First-principles data

A vanadium atom occupying a Hf lattice site in HfB2 in P6/mmm (rich limits from the elemental reference phases or the onset of spontaneous vacancy formation, neglecting secondary compound phases) was studied in RPBE on r²SCAN geometries (remark: not checked against measurements; may not be converged with the cell's size), where its solution energy of V under Hf-rich conditions, relative to bulk V equals 1.56 eV and its solution energy of V under B-rich conditions, relative to bulk V equals -1.37 eV.
Within r2SCAN, a N atom occupying an O lattice site complexed with a N atom occupying an O lattice site in hexagonal La2O3 in P-3m1 (charge +4, at a 4-fold site of O, Ci but nearly C2h symmetry, atom: one of the defect's two N, with 1 N and 4 La as neighbours) is found to have an ωE (stiffest axis, all other atoms clamped) of 1594 1/cm, a middle principal Einstein frequency of the atom with the rest of the lattice held fixed of 361 1/cm and an Einstein wavenumber along the softest principal axis (all other atoms fixed) of 142 1/cm.
Within rev-vdW-DF2, H/CoSi(100) (Co/Si termination, I precoverage 5.1 nm⁻²) (supercell area of 1.17 nm²) (remark: this method missed its lab check on clean surfaces; the search may have missed a lower arrangement of the layer) is found to have a formation energy with H2(g) as the reference state of -0.16 eV and a ΔΔE_ads vs. clean surface (positive = weaker binding) of 0.06 eV.
Within r²SCAN+rVV10, a surface Zr atom (bonded to 6 O, and to O of the adsorbate; 1.8 Å below the adsorbate-free surface's top heavy atom) beside the adsorbed product of the step O-Zr(C5H5)(NMe2)2* + O3 → O-Zr(C5H5)(NMe2)(NMeCH2-OOOH)* (earlier: ZrCp(NMe2)3 binds at O-H and loses NMe2 as HNMe2) on hydroxylated (-111) surface of monoclinic ZrO2 with 4.5 bridging OH groups per nm² (surface coverage 0.75 nm⁻²) (remark: the product may have lower forms) is found to have a minimum Zr–O bond length of 2.03 Å, a Zr-O bond length (max) of 2.22 Å and a Zr–O bond length to the adsorbate of 2.45 Å.
Within DD-RSH-CAM, a K atom occupying a B lattice site in cubic BAs (remark: not converged with the cell's size; unreliable, as a larger cell changes the relaxation energy greatly) is found to have a Franck–Condon shift for hole capture at charge -1 of 0.21 eV and a ⟨ħω⟩ (h⁺ capture, initial q = -1) of 40 meV.
A vanadium atom occupying a Zn lattice site in MgZn3Se4 in P-43m (chemically ordered alloy, growth conditions giving the lowest formation energy, Δμ(V) = -0.44 eV, Δμ(Zn) = 0 eV with respect to elemental V and Zn) was studied in r²SCAN with HSE06 band edges (remark: an unsure finite-size correction; not checked against measurements), where its defect formation energy at the valence band maximum (q = +3) equals 0.11 eV.
Within r²SCAN on r²SCAN+rVV10 geometries, an O atom (in C4H13N2OSn; bonded to H and Sn; donating an H bond to O) of the adsorbed product of the step O-Sn(NMe2)3* + H2O → O-Sn(NMe2)2(OH)* + HNMe2 (earlier: Sn(NMe2)4 binds at O-H and loses NMe2 as HNMe2) on InGaZnO4 (amorphous, 6.9 surface OH per nm²) (surface coverage 0.86 nm⁻²) (remark: one small patch, and a learned potential made the glass; the surface is metastable, as it has a lower form; the product may have lower forms) is found to have a Bader atomic charge q(O) in the electronic ground state of -1.27 e, a final-state Bader charge of O, including the core-hole charge of -0.79 e and a Bader electrons gained by the adsorbate upon core-hole creation (overestimates the charge transfer) of 0.19.
Within r2SCAN, Bi on Y's site in cubic Y2O3 in Ia-3 (in its lowest form at each charge) (remark: not checked against measurements) is found to have a charge-state +2 relaxation volume, Fermi level pinned to the valence band edge of -1.9 Å^3, a relaxation volume for q = +2, EF at the CBM of 6.8 Å^3, a rate of change of the formation energy with equibiaxial tensile strain in (001), charge +2, Fermi level at the top of the valence band of 18 meV/%, a dE_f/dε for uniaxial stress ∥ [110] (ε > 0 in tension, q = +2, EF = E_VBM, min. over orientations) of -1 meV/% and a formation energy change per unit tensile strain under [110] uniaxial stress, highest value over orientations, q = +2, EF at the valence band maximum of 15 meV/%.
the gas-phase reaction of Pt(CH3)2(CO)2 with CH3OH giving the oxidative-addition product PtH(CH3O)(CH3)2(CO)2 was studied in ωB97X-D3(BJ) (remark: the path may end in a higher isomer of the product), where its net atomic charge of Pt in the product from Hirshfeld population analysis equals 0.46 e.
Within HSE06 on r²SCAN geometries, a Ga atom (bonded to 4 O at 1.85 to 1.90 Å) in amorphous oxide with a metal composition of In:Ga:Zn = 5:1:6 (undefected host, quenched structure no. 5) (remark: such values missed their lab check; a learned potential made the glass; the sign means little, as η is near 1) is found to have a ⁷¹Ga quadrupolar coupling constant C_Q of 25.9 MHz.
Within DD-PBE0 on HSE06 geometries, an O interstitial complexed with a Mg atom occupying a Si lattice site in 4H-SiC (4H polytype, charge -1, spin 1/2, on the quasi-cubic site of Si, about Cs symmetry, nucleus: C with 3 Si at 1.82 to 1.84 Å and 1 Mg at 2.07 Å, 3.17 Å from the atom with the most spin) is found to have a ¹³C Fermi contact term a of 26.8 MHz, an anisotropic ¹³C HFC A_aniso (A∥ = A_iso + 2A_aniso) of 6.22 MHz and a spin-up minus spin-down electron count in the atom's Voronoi cell of 0.061 electrons.
An O atom (bonded to 3 In; 3.56 Å from the defect) at an O vacancy (charge 0; the missing O was bonded to 2 In and 1 Ga; nearest metals Ga at 1.5 Å, In at 1.6 Å, In at 2.3 Å, In at 3.2 Å and In at 3.5 Å) in amorphous oxide with a metal composition of In:Ga:Zn = 10:1:1 was studied in r2SCAN (remark: not checked against measurements; a learned potential made the glass; with the core hole its sign may differ), where its initial-state contribution to the O 1s binding energy shift from the average over O atoms in the defect-free film equals 0.05 eV and its change in the atom's initial-state O 1s binding energy on introducing the defect equals 0.17 eV.
A C atom (in C3H9Si; bonded to 3 H and Si; one of 3 alike) of reacted SiMe3Cl (split into C3H9Si (on O) and Cl (on Al)) on hydroxylated α-Al2O3(1-102) substrate with 4.1 × 10¹⁴ terminal and 4.1 × 10¹⁴ bridging OH groups per cm² (surface coverage 0.82 nm⁻²) was studied in r²SCAN ΔSCF on r²SCAN+rVV10 geometries (remark: not checked against measurements; other products may be lower), where its C 1s CLS (ref.: C bonded to 3 H and 1 Si in gas-phase TMSCl) equals -0.67 eV, its initial-state part of the C 1s shift relative to C bonded to 3 H and Si in gaseous SiMe3Cl equals 0.07 eV and its ΔEFS(C 1s) relative to C bonded to 3 H and Si in gaseous SiMe3Cl equals -0.74 eV.
The etch step (*Ge)(*Si)GeH2 → the surface without it + GeH2(g) (GeH2 leaving; once the site has reacted with 1 H2) on Si0.5Ge0.5(100)-(2×1), with one H on each dimer atom (at the Ge that starts bonded to H at 1.53, H at 1.54, Si at 2.39 and Ge at 2.43 Å, whose 2.39 Å bond breaks, whose 2.43 Å bond breaks, 1.22 nm² cell) was studied in rev-vdW-DF2//r²SCAN+rVV10 (remark: r2SCAN+rVV10 missed its lab check on desorption; one random arrangement of the alloy), where its reaction energy ΔE with the products at infinite separation equals 3.58 eV.
A Ta atom (in C8H24N4Ta; bonded to 4 N, and to O of the surface) of the adsorbed product of the step O-H* + Ta(NMe2)5 → O-Ta(NMe2)4* + HNMe2 on Ge(100)-(2×1) slab with one OH at the same end of every dimer in a row and one H at the opposite end (surface coverage 0.78 nm⁻²) was studied in HSE06 ΔSCF on r²SCAN+rVV10 geometries (remark: not checked against measurements; the product may have lower forms; less sure for a transition metal in a compound), where its core-level Ta 4f7/2 binding-energy shift relative to Ta bonded to 5 N in gaseous Ta(NMe2)5 equals -0.19 eV.
Within harmonic transition-state theory on optB88-vdW//rev-vdW-DF2, the reaction Ti(NH3)CpCl3* → Ti(HCl)(NH2)CpCl2* on N/Ti-terminated TiN(100) (remark: the same calculation in rev-vdW-DF2 missed its lab check on barriers; the path's real top is probably higher; probably too high; only an estimate, as no saddle converged) is found to have a log₁₀ of the backward rate constant kb (s⁻¹) at 300 °C of -0.5.
Within binary-encounter-Bethe (BEB) theory on G0W0 levels//ωB97X-D3(BJ), gaseous Al(dmae) (name: (2-dimethylaminoethoxo)aluminium) (remark: not checked against measurements) is found to have a total EI cross section (8 eV) of 0.313 Å², a total EI cross section (10 eV) of 1.16 Å², a total EI cross section (12 eV) of 2.28 Å², a total EI cross section (15 eV) of 4.14 Å², a total EI cross section (20 eV) of 8.05 Å² and a total EI cross section (30 eV) of 13.7 Å².
Within r²SCAN+rVV10, a single S adatom on monolayer 1T-SnS2 is found to have a d_min(adatom–S) at the saddle point of the lowest-energy hopping path of 1.96 Å, a height above the topmost atom of the clean surface at the saddle point of the lowest-barrier hop of 1.67 Å, a Bader charge at the saddle point for the most favorable hop of -0.17 e and an absolute Hirshfeld spin moment of the adatom at the saddle point of the easiest hop of 0.00 Bohr magnetons.
The recoil ejection of H from the surface of bare p(2×2) buckled-dimer (100) surface of silicon modified by adding 13.5 hydrogen atoms per square nanometer (primary knock-on atom H in the topmost position, 1 H–Si bond to the slab, directed along the normal toward vacuum, 1.18 nm² cell, 0 K) was studied in r²SCAN molecular dynamics (remark: this method missed its lab check on differences between elements' cohesive energies; from the kinematics of one elastic head-on hit from behind, so not a sputtering threshold), where its minimum He projectile energy E_min for the threshold recoil equals 6.50 eV, its minimum Ne projectile energy E_min for the threshold recoil equals 23.0 eV, its minimum Ar projectile energy E_min for the threshold recoil equals 43.5 eV, its minimum Kr projectile energy E_min for the threshold recoil equals 88.9 eV, its minimum Xe projectile energy E_min for the threshold recoil equals 138 eV and its knock-on threshold (incident electron energy) equals 1.92 keV.
the gas-phase insertion Pt(CH3)2(CO)2 + SiF2 → Pt(SiF2CH3)(CH3)(CO)2 was studied in transition-state theory with Eckart tunneling on ωB97M-V//ωB97X-D3(BJ) (remark: this method missed its lab check on rates; may be far slower at low pressure), where its log10 k_HPL at 100 °C (k in cm³/molecule/s) equals -17.8, its log10 k_HPL at 200 °C (k in cm³/molecule/s) equals -17.2, its log10 k_HPL at 300 °C (k in cm³/molecule/s) equals -16.8 and its log10 k_HPL at 400 °C (k in cm³/molecule/s) equals -16.5.
Within optB88-vdW//rev-vdW-DF2, Rh(CH2CHCH2)(CO)2 adsorbed on Rh(111) precovered with 7.9 CO per nm² (1.01 nm² cell) (remark: the same calculation in rev-vdW-DF2 missed its lab check on clean surfaces) is found to have a ΔE_ads (negative for stable adsorption) of -2.20 eV and a ΔΔE_ads vs. clean surface (positive = weaker binding) of 1.05 eV.
Within PBEsol on HSE06 geometries, a Pb atom occupying a Ga lattice site in wurtzite GaN (charge 0, spin 1/2, about C3v symmetry, nucleus: N with 3 Ga at 1.92 Å and 1 Pb at 2.25 Å, with the most spin) is found to have an isotropic ¹⁴N hfcc of 49.1 MHz, a ¹⁴N anisotropic hyperfine constant b (A∥ = a + 2b) of 8.28 MHz, a CQ(¹⁴N) of 0.01 MHz and a spin-up minus spin-down electron count in the atom's Voronoi cell of 0.169 electrons.
Within r²SCAN+rVV10, the etch step (*N)SiF3 + HCl(g) → *NH + SiClF3(g) (HCl breaking the last Si-N back bond; once the site has reacted with 2 HF; the site also has a dative bond to *NH2) on β-Si3N4(10-10) with 4.5 NH2 and 4.5 NH per nm² (1.32 nm² cell) is found to have an outward dipole difference per cell, μ_final − μ_initial, between the surfaces after and before the step, with any gaseous product desorbed of 0.27 e Å.
Within rev-vdW-DF2, Al(CH2CHCH2)(CH3) on Al-terminated NiAl(100) (remark: some starts fell apart, so it may be short-lived) is found to have a minimum Al(ads)-Al(surf) bond distance of 2.71 Å, a nearest surface Al distance from adsorbate C of 2.02 Å, a longest Al–C bond in the adsorbed species of 2.03 Å and an intra-adsorbate C–C bond length of 1.53 Å.